Computed values

At the MACE-MPA-0 (machine-learned potential) level, Ba4Hg2AsP3 (space group Cm) shows a Voigt–Reuss–Hill shear modulus of 18.64 GPa, a Young's modulus (Voigt–Reuss–Hill average) of 47.93 GPa, an ω$_{max}$(Γ) of the simulation cell of 221.5 cm^-1, an energy of mixing ΔE$_{mix}$ (reference states: Ba$_2$HgAs$_2$ and Ba$_2$HgP$_2$, both in space group Cmc21) of -1.379 meV atom⁻¹, an isotropic Poisson ratio (VRH) of 0.286 and an isotropic aggregate V$_P$ of 3.261 km/s.
At the SevenNet-l3i5 (machine-learned potential) level, SrY$_2$S$_3$ (space group P-3m1, trigonal) shows a Voigt–Reuss–Hill shear modulus of 32.26 GPa, a Young's modulus (Voigt–Reuss–Hill average) of 84.62 GPa, a C$_{11}$ of 112.8 GPa, a C$_{12}$ of 47.74 GPa, a C$_{13}$ of 60.63 GPa and a C$_{33}$ of 110.4 GPa.